The reaction AsH3(g) + CH3* → AsH2* + CH4(g) (exchange with a surface group; the molecule's H atom bonds to the surface group's C atom, and the rest of the molecule stays on the surface) at a surface Ga atom at the trench's edge on β2 phase of the otherwise clean GaAs(001)-(2×4) surface (a neighbouring As bears H, 2.55 nm² cell) was studied in rev-vdW-DF2//r2SCAN+rVV10 (remark: not checked against measurements), where its E_a (relative to the adsorbed state) equals 1.15 eV, its energy of the transition state above the separated reactants equals 0.69 eV and its max(E_j − E_i) over all states i and later states j of the reaction path, including the desorbed state equals 1.15 eV. The reaction N-H* + Si(OMe)4 → N-Si(OMe)3* + MeOH (first ligand exchange) on β-phase Si₃N₄(0001) at coverages of 6.0 NH₂ nm⁻² and 6.0 NH nm⁻² (1.50 nm² cell) was studied in r2SCAN+rVV10 (remark: this method missed its lab check on barriers; a higher saddle may lie on the way), where its forward barrier from the adsorbed state equals 1.09 eV, its ΔE_TS (vs. separated reactants) equals 0.39 eV, its back-reaction barrier from the surface-bound products equals 0.72 eV and its overall barrier E_b (biggest climb from any state to a downstream state, up to and including desorption) equals 1.09 eV. Within r2SCAN+rVV10, the reaction O-SiH2(NEt2)* + NH3 → O-SiH(NH2)(NEt2)* + H2 (co-reactant's ligand exchange; following O-H* + SiH2(NEt2)2 → O-SiH2(NEt2)* + HNEt2; the grafted Si is bonded to one O of the surface) on α-cristobalite SiO₂(101) surface with 4.9 single silanol groups/nm² (1.63 nm² cell) (remark: this method missed its lab check on barriers; a higher saddle may lie on the way) is found to have a forward barrier from the adsorbed state of 1.36 eV, a ΔE_TS (vs. separated reactants) of 0.66 eV and a back-reaction barrier from the surface-bound products of 1.41 eV. Within RPBE//r2SCAN+rVV10, the etch step (*Si)(*SiH)SiBr2 + HBr(g) → (*SiH)SiBr3 + *SiH (HBr breaking the Si-Si back bond; once the site has reacted with 1 HBr) on Si(110), with one H on each top Si atom (1.25 nm² cell) (remark: r2SCAN+rVV10 missed its lab check on barriers; a lower path may exist) is found to have a forward barrier from the adsorbed state of 1.75 eV, a ΔE_TS vs. isolated reactants of 1.78 eV and an E_a,rev of 3.78 eV. Within RPBE//r2SCAN+rVV10, the reaction NH3 → NH2* + H* (dissociative adsorption) on clean anatase (101) face of TiO₂ (1.16 nm² cell) (remark: r2SCAN+rVV10 missed its lab check on barriers) is found to have a forward barrier from the adsorbed state of 1.22 eV, a ΔE_TS (vs. separated reactants) of 0.54 eV and an E_a,rev of 0.05 eV. The etch step (*Si)2SiCl2 + HCl(g) → (*Si)SiCl3 + *SiH (HCl breaking the Si-Si back bond; once the site has reacted with 1 Cl2) on Si0.5Ge0.5(100)-(2×1), with one Cl on each dimer atom (at the Si that starts bonded to Cl at 2.04, Cl at 2.06, Si at 2.33 and Si at 2.33 Å, whose 2.33 Å bond breaks, 1.22 nm² cell) was studied in r2SCAN+rVV10 (remark: this method missed its lab check on barriers; includes the strain of a crowded layer; one random arrangement of the alloy), where its forward barrier from the adsorbed state equals 1.76 eV, its ΔE_TS vs. isolated reactants equals 1.58 eV, its E_a,rev equals 2.39 eV and its largest energy rise from any state to a later one on the reaction profile (overall barrier) equals 1.76 eV. Within HSE06-D3(BJ)//r2SCAN+rVV10, the reaction In (adatom) + As (top layer) → In (top layer) + As (adatom) (an adatom's exchange into the top layer) on clean Si(001)-(2×1) surface with As as the topmost atomic layer (2.36 nm² cell) (remark: not checked against measurements; a higher saddle may lie on the way) is found to have an activation barrier of 1.53 eV and an E_a,rev of 0.75 eV. The reaction CH3* + H* → CH4(g) (recombinative desorption) at two bonded surface atoms (Ga-CH3 and P-H) on otherwise adsorbate-free GaAs(110) surface (1.35 nm² cell) was studied in HSE06-D3(BJ)//r2SCAN+rVV10 (remark: r2SCAN+rVV10 missed its lab check on barriers; a higher saddle may lie on the way), where its activation barrier equals 1.93 eV and its reverse barrier height with respect to the products in their adsorbed state equals 1.91 eV. Within rev-vdW-DF2//r2SCAN+rVV10, the etch step *Al + *NH + HCl(g) + H2O(g) → *Al-Cl + *NH-H + H2O(g) (HCl splitting its H-Cl bond over Al and NH, with H2O as the proton's relay) on AlN(101̄0) with coadsorbed OH (one on each surface Al) and H (one on each surface N) (0.93 nm² cell) (remark: not checked against measurements; a higher saddle may lie on the way; a lower path may exist; the saddle covers only a later part of the step; the surface is metastable, as it has a lower form) is found to have a forward barrier from the adsorbed state of 2.25 eV and a ΔE_TS vs. isolated reactants of 1.30 eV. Within r2SCAN+rVV10, the reaction Al-O + H2S → Al-SH + H-O of one molecule with one Al-O bond in amorphous-phase LaAlO₃ (at one 1.73 Å bond picked for a low transition state, with the attacked Al bonded to 4 O, and the leaving O to 2 Al and 1 La at angles of 114° and 138° to the bond) (remark: barely checked against measurements; a learned potential made the glass; other bonds change too; probably about 0.2 eV too low, to judge by coupled cluster on molecules; the search is unsure in glasses with a metal; the attacked bond doesn't fully break) is found to have an activation energy E_a from the lowest-energy pre-reaction state at the bond of 0.05 eV. The etch step (*C)3Si(OH) + H2O(g) → (*C)2Si(OH)2 + *CH (H2O breaking the Si-C back bond) on 4H-SiC(0001), with one H on each top Si atom (0.98 nm² cell) was studied in r2SCAN+rVV10 (remark: this method missed its lab check on barriers; on the hexagonally stacked one of this polytype's two terraces), where its forward barrier from the adsorbed state equals 3.08 eV, its ΔE_TS vs. isolated reactants equals 2.69 eV and its E_a,rev equals 1.37 eV. The reaction PH2* → PH* + H* (decomposition of an adsorbed fragment; the group's H moves to a surface C atom that is bonded to its site) at two bonded surface atoms (C-PH2 and bare C) on otherwise H-terminated (110) face of diamond (1.07 nm² cell) was studied in HSE06-D3(BJ)//r2SCAN+rVV10 with a ωB97M-V cluster correction (remark: r2SCAN+rVV10 missed its lab check on barriers), where its activation energy equals 0.84 eV and its E_a,rev equals 1.61 eV. The reaction Zn-O + H2O → Zn-OH + H-O of one molecule with one Zn-O bond in amorphous-phase ZnSnO₃ (at one 2.01 Å bond picked for a low transition state, with the attacked Zn bonded to 4 O, and the leaving O to 2 Sn and 1 Zn at angles of 98° and 132° to the bond) was studied in PBE0-D3(BJ) on r2SCAN+rVV10 geometries (remark: barely checked against measurements; a learned potential made the glass; other bonds change too; probably about 0.2 eV too low, to judge by coupled cluster on molecules; the search is unsure in glasses with a metal), where its activation energy E_a from the lowest-energy pre-reaction state at the bond equals 0.48 eV. Within RPBE//r2SCAN+rVV10, the etch step (*Ge)SiCl3 + H2O(g) → *GeH + SiCl3(OH)(g) (H2O breaking the last Si-Ge back bond) on Ge(111) with a single hydrogen atom chemisorbed on each first-layer germanium atom (1.25 nm² cell) (remark: r2SCAN+rVV10 missed its lab check on barriers) is found to have a forward barrier from the adsorbed state of 1.51 eV, a ΔE_TS vs. isolated reactants of 1.58 eV, an energy barrier for the back reaction from the adsorbed product complex of 2.32 eV and a max(E_later − E_earlier) over all pairs of states on the reaction pathway, desorption included of 1.58 eV. The etch step (*NH)2(*O)Si(OH) + HCl(g) → (*NH)2SiCl(OH) + *OH (HCl breaking the Si-O back bond) on a-Si₂N₂O with coverages of 1.7 nm⁻² for NH₂, 3.4 nm⁻² for OH and 3.4 nm⁻² for NH (at the Si that starts bonded to O at 1.62, O at 1.66, N at 1.70 and N at 1.73 Å, whose 1.66 Å bond breaks, 1.18 nm² cell) was studied in rev-vdW-DF2//r2SCAN+rVV10 (remark: r2SCAN+rVV10 missed its lab check on barriers; a higher saddle may lie on the way; a proton is already shared or passed in the adsorbed state; its edge-sharing tetrahedra may be unusually reactive; one patch of a glass that a learned potential made; one site of one small amorphous model; the saddle covers only a later part of the step; the surface is metastable, as it has a lower form), where its forward barrier from the adsorbed state equals 1.67 eV. Within RPBE//r2SCAN+rVV10, the etch step *ReO2 + *O → ReO3(g) (the Re is an adatom, and takes O from the terrace) on Re(0001) whose terrace holds 3.8 O atoms per nm² (1.05 nm² cell) (remark: not checked against measurements; a higher saddle may lie on the way) is found to have an activation barrier of 1.02 eV and an energy barrier of the back reaction from the adsorbed products of 0.58 eV.